* Ir4Ni5 (I4/mmm, tetragonal), V_Ni⁰ defect (next to 8 Ir and 4 Ni), 27-atom cell: r²SCAN+rVV10 DOS near E_F (about ±0.4 eV) 1.333 states/eV per atom